## NdIrPt2Be2 (Cmmm)
r2SCAN+rVV10, from the Fermi surface results
mean plasma frequency: 5.49 eV

## V5Mo7P4 (C2)
r2SCAN, from the Fermi surface results
mean plasma frequency: 1.85 eV

## LuPb2 (I4/mmm)
r2SCAN+rVV10, from the Fermi surface results
mean plasma frequency: 6.90 eV

## TiCu4 (I4/m)
r2SCAN, from the Fermi surface results
mean plasma frequency: 3.26 eV

## Ir6Sn5B2 (P-62m)
r2SCAN+rVV10, from the Fermi surface results
mean plasma frequency: 3.19 eV

## CsCd13 (Fm-3c)
r2SCAN, from the Fermi surface results
mean plasma frequency: 3.07 eV

## Y7Sc3Ge6 (P-62m)
PBE, from the Fermi surface results
mean plasma frequency: 1.55 eV

## Ti2NbAu (P4_2/mmc)
r2SCAN+rVV10, from the Fermi surface results
mean plasma frequency: 3.12 eV

## NbW (Imma)
r2SCAN, from the Fermi surface results
mean plasma frequency: 7.02 eV

## Pt5PbGe (P4/mmm)
r2SCAN, from the Fermi surface results
mean plasma frequency: 2.46 eV

## Rh2Sn3 (P-3m1)
r2SCAN, from the Fermi surface results
mean plasma frequency: 4.11 eV

## Mn2Cu4GaAl (R-3m)
r2SCAN, from the Fermi surface results
mean plasma frequency: 6.86 eV

## RhSn2 (I4/mcm)
r2SCAN, from the Fermi surface results
mean plasma frequency: 5.01 eV

## PtTe (R-3m)
r2SCAN+rVV10, from the Fermi surface results
mean plasma frequency: 6.19 eV

## NiBi6Br (Cm)
r2SCAN+rVV10, from the Fermi surface results
mean plasma frequency: 2.24 eV

## Pd4In2S (P4/mmm)
r2SCAN, from the Fermi surface results
mean plasma frequency: 3.92 eV

## LiCa2PtN2 (Pmmm)
r2SCAN+rVV10, from the Fermi surface results
mean plasma frequency: 4.14 eV

## α-ThSi2-type LaGe2 (I41/amd)
r2SCAN+rVV10, from the Fermi surface results
mean plasma frequency: 4.35 eV

## Ni2PdAl2 (I4/mmm)
r2SCAN, from the Fermi surface results
mean plasma frequency: 5.61 eV

## ScRhGe (P-62m)
r2SCAN, from the Fermi surface results
mean plasma frequency: 4.09 eV

## K2MnP2 (Ibam)
r2SCAN, from the Fermi surface results
mean plasma frequency: 2.12 eV

## AlTi4N3 MAX phase
r2SCAN, from the Fermi surface results
mean plasma frequency: 1.70 eV

## ThCuPO (P4/nmm)
r2SCAN, from the Fermi surface results
mean plasma frequency: 0.75 eV

## NaAl5Ge (I4/mmm)
r2SCAN+rVV10, from the Fermi surface results
mean plasma frequency: 6.07 eV